DFT results

1. HfSnTe4 (hafnium tin telluride) (space group P3m1), 1/1 SL: DFT (PBEsol) formation energy -0.43 eV per atom